DFT results

bare copper(111), reaction SiH2I2 → SiHI2* + H* at a full inhibitor layer of aniline (bound by aniline → C6H6N* + ½ H2; 5.4 per nm²), less one molecule per cell,, in-plane cell area 1.48 nm²
functional: r²SCAN+rVV10
q_Bader of the reacting Cu atom at the transition state: -0.06 e
q_Bader of the reacting Si atom at the transition state: 1.31 e
q_Bader of the reacting H atom at the transition state: -0.23 e